Co substituting for Al at the Σ3 (111)[1-10] symmetric tilt grain boundary in CsCl-type RuAl, GB solute coverage = 1.62 atoms nm⁻² by r2SCAN meta-GGA (remark: not checked against measurements) → segregation energy from the same sort of site in bulk RuAl (negative if bound) (most stable site) -0.19 eV
amorphous InGaZnO4 with a low mass density of 4.75 g cm⁻³, Ga atom (bonded to 4 O; 3.53 Å from the defect) at interstitial H (charge +1; as a hydroxyl; nearest metals Ga at 2.5 Å, In at 2.8 Å, In at 2.9 Å, In at 3.0 Å and In at 3.0 Å) by r2SCAN meta-GGA (remark: not checked against measurements; a learned potential made the glass; includes a lasting rearrangement of the glass; without the cell's charged background, about 0.2 eV higher per unit of positive charge; with the core hole its sign may differ) → initial-state Ga 1s binding-energy shift (relative to its element's mean in the defect-free film) 0.09 eV, initial-state Ga 1s binding-energy shift (relative to the same atom without the defect) 0.01 eV
tetragonal lead titanate [P4mm], point defect S(O), Wyckoff 1b site with 1 Ti neighbours, mean distance 1.76 Å, under the most favourable growth conditions, Δμ_S = -0.68 eV and Δμ_O = -2.04 eV relative to the elemental phases by r2SCAN with HSE06 band edges (remark: not checked against measurements) → formation energy with Fermi level at valence band top (charge +5) -0.28 eV, formation energy with Fermi level at valence band top (charge +4) 0.12 eV, formation energy with Fermi level at valence band top (charge +3) 0.53 eV, formation energy with Fermi level at valence band top (charge +2) 0.99 eV, formation energy with Fermi level at valence band top (charge +1) 1.34 eV, formation energy with Fermi level at valence band top (charge 0) 1.81 eV
P-doped Σ7 (321)[-111] symmetric tilt grain boundary of fcc Rh, GB solute coverage = 1.23 atoms nm⁻² by DFT (PBEsol) (remark: the same calculation in r2SCAN missed its lab check) → segregation energy from its most stable site in bulk Rh (negative if bound) (most stable site) -1.66 eV
surface reaction MoBr(ads) → Mo(ads) + Br(ads) on Mo(321) by optB88-vdW//rev-vdW-DF2 (remark: this method puts whole depositions too far uphill) → reaction energy (each species adsorbed separately) -0.04 eV
free-standing HfO2 slab (parent phase: monoclinic P21/c, orientation: (110), cation layers: 10), clean surface by r2SCAN+rVV10 (remark: not checked against measurements; the k-mesh can miss a band edge) → electron affinity (from the bulk band edge, mean of both faces) 1.65 eV
gas-phase reaction As(NMe2)3 → AsH(NMe2)2 + MeN=CH2 by PBE0-D3(BJ) → magnitude of the transition state's imaginary frequency 543 cm-1, C-H distance in the transition state (breaking bond) 2.141 Å, As-N distance in the transition state (breaking bond) 2.079 Å, As-H distance in the transition state (forming bond) 1.865 Å
amorphous Ga2O3, O atom (bonded to 3 Ga; 1.80 Å from the defect) at interstitial H (charge -1; as a hydroxyl; nearest metals Ga at 2.4 Å, Ga at 2.6 Å, Ga at 2.7 Å, Ga at 2.8 Å and Ga at 2.9 Å) by LAK on r2SCAN geometries (remark: such values missed their lab check; a learned potential made the glass; metals trap two of the electrons, and in HSE06 such forms are almost never as stable as charge +1; includes a lasting rearrangement of the glass; the sign means little, as η is near 1) → quadrupole coupling C_Q of ¹⁷O -4.52 MHz
the (10-16)[1-210] symmetric tilt grain boundary in hcp Re by r2SCAN meta-GGA (remark: not checked against measurements) → work of cleaving the perfect crystal on the boundary's planes 6.70 J/m²
low quartz (silica), point defect Cr(Si), 0 charge state, S = 1, near-C2 symmetry by DD-PBE0 on HSE06 geometries → net spin on all the Cr atoms 1.85 electrons, net spin on all the O atoms 0.14 electrons, net spin on all the Si atoms 0.01 electrons
S-for-Ru substitution at the CSL interface of RuAl(110) and 3C-SiC(111) (Si-terminated), 1 solute per 1.64 nm², 13:20 surface unit cell match, twist angle 16.1°, SiC strain 0.8% and -1.3% by r2SCAN meta-GGA (remark: not checked against measurements; an idealized interface, with no sites tried inside the SiC; the host has moments that may be an artifact; includes a transfer of charge that parted faces wouldn't have) → free-surface segregation energy from a substitutional site in bulk RuAl (negative if bound) (solute on the SiC fracture surface) -3.74 eV
dissociation of GaFBr⁻ into GaF and Br⁻ in the gas phase by ωB97M-V//ωB97X-D3(BJ) (remark: not checked against measurements) → dissociation energy at 0 K 1.05 eV
amorphous In-Ga-Zn oxide (In:Ga:Zn = 1:3:6), O atom (neighbours Ga at 1.85 Å (which has 4 O), Ga at 1.87 Å (4 O), Zn at 2.02 Å (5 O); 2.61 Å from the defect) at interstitial H (charge 0; as H on metal; nearest metals Zn at 1.8 Å, Ga at 2.8 Å, Zn at 2.9 Å, Zn at 3.0 Å and Zn at 3.2 Å) by LAK on r2SCAN geometries (remark: a learned potential made the glass; the structure isn't a minimum in HSE06; this form is never the stable one in HSE06) → isotropic ¹⁷O hyperfine coupling -30.7 MHz, principal ¹⁷O hyperfine value (smallest in size) -21.8 MHz, principal ¹⁷O hyperfine value (middle in size) -22.1 MHz, principal ¹⁷O hyperfine value (largest in size) -48.1 MHz
Al3Sc (scandium trialuminide) [Pm-3m], freestanding (111) thin film (t = 1.89 nm), slab of 8 atomic layers, ordered N adlayer (3.5 atoms/nm²) on the top surface, 300 K, transport along [10-1] by PBEsol on rescaled r2SCAN geometries (remark: not checked against measurements) → ballistic conductance per width 8.39 G₀/nm, ballistic conductance per cross-sectional area 0.345 ×10¹⁵ S/m², ratio to the bulk's ballistic conductance per area 0.599, ratio to the bulk's conductivity (at the same constant relaxation time) 0.323, ratio to the clean film's ballistic conductance (along the same crystal direction) 0.914
antipolar o-Hf0.5Zr0.5O2 (Pbca) with uncompensated V_O on 1.56% of O sites, coherent with the (001) plane of the polar phase at -2% biaxial strain, in its own most stable orientation, one SQS supercell (Hf16Zr16O63) by r2SCAN+rVV10 → mean Bader charge of Hf 2.73 e, mean Bader charge of Zr 2.61 e, mean Bader charge of O -1.36 e
adsorbate-free Co(0001) surface, ordered monolayer of the thiol C12H23F3S (R-SH → RS* + ½ H2, R = 12,12,12-trifluorododecyl), surface density 3.81 molecules per nm², 1 in each cell by r2SCAN+rVV10 on rev-vdW-DF2 geometries (remark: not checked against measurements; uncertain by about 0.2 μB) → change in the ferromagnetic slab's spin moment on coating 0.1 μB per molecule